First-principles data

At the LDA level, Y₂MgS₃ (P3̄m1) shows a density of states within about 0.2 eV of the Fermi level of 0.272 states/eV per atom.
At the rMS-RPBEl level, In₅Ni₂Zr (I4/mmm) shows a density of states within about 0.2 eV of the Fermi level of 0.364 states/eV per atom.
At the SCAN level, MnNiSrGe₂ (I4̄m2) shows a density of states within about 0.2 eV of the Fermi level of 0.438 states/eV per atom, a spin polarisation near the Fermi level of 31.99 % and a largest spin moment on one atom of 3.369 μB.
According to r2SCAN+rVV10, Fe₆CSi₂ (P6̄2m) (spin-unpolarized) has a density of states within about 0.2 eV of the Fermi level of 1.369 states/eV per atom.
At the WC level, AgTa (P4/nmm) (at the lattice parameters of TaPd) shows a density of states within about 0.2 eV of the Fermi level of 0.859 states/eV per atom and a mean Fermi velocity of 3.892 10⁵ m/s.
According to MS-PBEl, NbZr₃CN₃ (P4/mmm) has a density of states within about 0.2 eV of the Fermi level of 0.353 states/eV per atom.
According to r²SCAN, Al₂CoIr₂FeMn₂ (P4̄m2) has a density of states within about 0.2 eV of the Fermi level of 0.434 states/eV per atom, a spin polarisation near the Fermi level of 5.42 % and a largest spin moment on one atom of 3.463 μB.
At the GGA-PBEsol level, Ru2Mo2Si3Ge (P4mm) shows a density of states within about 0.2 eV of the Fermi level of 0.630 states/eV per atom.
According to WC, Co2Al2Sn (P-3m1) (on the lattice of Co2Al2Ge) has a density of states within about 0.2 eV of the Fermi level of 0.557 states/eV per atom.
At the LDA level, Sc3CoAg2 (P4/mmm) shows a density of states within about 0.2 eV of the Fermi level of 0.917 states/eV per atom and a largest spin moment on one atom of 0.000 μB.
According to MS2, Sc4SnSe3 (Cmmm) (on the lattice of Sc4GeSe3) has a density of states within about 0.2 eV of the Fermi level of 0.410 states/eV per atom.
At the r²SCAN level, Co₇Ti (Fm3̄m) (remark: doubtful) shows a density of states within about 0.2 eV of the Fermi level of 0.617 states/eV per atom, a spin polarisation near the Fermi level of -75.08 % and a largest spin moment on one atom of 2.083 μB.
According to GGA-PBEsol, CoPdSi2 (Pmc21) has a density of states within about 0.2 eV of the Fermi level of 0.282 states/eV per atom.
According to vdW-DF2, InCoRh₂ (I4/mmm) has a density of states within about 0.2 eV of the Fermi level of 1.326 states/eV per atom, a mean Fermi velocity of 2.113 10⁵ m/s, a spin polarisation near the Fermi level of -64.95 % and a largest spin moment on one atom of 1.963 μB.
At the r²SCAN level, SnAgCa₄N₂ (Amm2) (+1.2% [001] uniaxial strain) shows a density of states within about 0.2 eV of the Fermi level of 0.251 states/eV per atom, an energy relative to the unstrained cell of 0.617 meV/atom and a uniaxial stress, positive in tension of 0.768 GPa.
According to r²SCAN, Sc₅PSe₄ (I4/m) (+1.6% [100] uniaxial strain) has a density of states within about 0.2 eV of the Fermi level of 0.463 states/eV per atom, an energy relative to the unstrained cell of 1.964 meV/atom and a uniaxial stress, positive in tension of 1.991 GPa.
According to LDA, NbC (P-6m2) has a density of states within about 0.2 eV of the Fermi level of 0.842 states/eV per atom and a mean Fermi velocity of 3.561 10⁵ m/s.
According to GGA-PBEsol, CdHg2ZnO4 (Cmmm) has a density of states within about 0.2 eV of the Fermi level of 0.169 states/eV per atom.
At the HSE level, Ti2Te3 (R-3) shows a density of states within about 0.2 eV of the Fermi level of 0.445 states/eV per atom.
According to HSE, ζ′-SnAu₅ (sheared by +3% between the [0001] and [11̄00] axes) has a density of states within about 0.2 eV of the Fermi level of 0.222 states/eV per atom.
According to HSE, Pd₄RhSc₅ (P4/mmm) has a density of states within about 0.2 eV of the Fermi level of 0.433 states/eV per atom.
According to GGA-PBEsol, Pb₄AgAuNi₂ (P2/m) (at the lattice parameters of Ni₂AuAgSn₄) has a density of states within about 0.2 eV of the Fermi level of 0.468 states/eV per atom.
According to LDA, Al₂MnV (P4/mmm) ((001) biaxial strain, ε = +3%) has a density of states within about 0.2 eV of the Fermi level of 0.671 states/eV per atom, a mean Fermi velocity of 3.143 10⁵ m/s, a spin polarisation near the Fermi level of -37.68 %, a largest spin moment on one atom of 1.905 μB, a magnetocrystalline anisotropy (positive for an easy axis) of 0.081 meV/atom and a magnetocrystalline anisotropy per volume (positive for an easy axis) of 1.001 MJ/m³.
At the GGA-PBEsol level, MoAg2Co (Cmcm) shows a density of states within about 0.2 eV of the Fermi level of 1.124 states/eV per atom.
According to mBEEF, SnCu₂Te₃ (Imm2) (pressurized to 2 GPa) has a density of states within about 0.2 eV of the Fermi level of 0.087 states/eV per atom.
According to r²SCAN, RuNb₈ (I4/mmm) (+1% [100] uniaxial strain) has a density of states within about 0.2 eV of the Fermi level of 0.975 states/eV per atom, an energy relative to the unstrained cell of 0.830 meV/atom and a uniaxial stress, positive in tension of 1.736 GPa.
According to BEEF-vdW, Mg3LaZr2 (P4/mmm) has a density of states within about 0.2 eV of the Fermi level of 1.164 states/eV per atom.
According to SCAN+rVV10, Ga₃As₂Sb (Immm) has a density of states within about 0.2 eV of the Fermi level of 0.477 states/eV per atom.
According to MS-PBEl, Ru₂SrBaO₆ (Imm2) (-0.75% [001] uniaxial strain) has a density of states within about 0.2 eV of the Fermi level of 0.243 states/eV per atom, a spin polarisation near the Fermi level of -84.71 % and a largest spin moment on one atom of 1.373 μB.
At the LDA level, TaS2 (Fmm2) shows a density of states within about 0.2 eV of the Fermi level of 0.783 states/eV per atom and a mean Fermi velocity of 2.615 10⁵ m/s.
According to GGA-PBEsol, Zr₄TiHfSi₄ (P4/m) ((001) biaxial strain, ε = -2%) has a density of states within about 0.2 eV of the Fermi level of 0.890 states/eV per atom, an energy relative to the unstrained cell of 12.25 meV/atom and a mean in-plane stress, positive in tension of -5.731 GPa.
At the GGA-PBEsol level, Al₄Fe₃Mn (P4/mmm) shows a density of states within about 0.2 eV of the Fermi level of 0.961 states/eV per atom, a spin polarisation near the Fermi level of -66.15 %, a largest spin moment on one atom of 2.156 μB, a magnetocrystalline anisotropy (positive for an easy axis) of 0.048 meV/atom, a magnetocrystalline anisotropy per volume (positive for an easy axis) of 0.646 MJ/m³ and an orbital moment of the most magnetic element of 0.043 μB.